{"formula": "lanthanum ruthenium silicide (LaRuSi)", "sg": "P4/nmm, No. 129", "xc": "the RPA on a reaction (on r2SCAN's orbitals)", "reaction energy ΔE for La(s) release (RPA) [eV per La atom]": 0.31}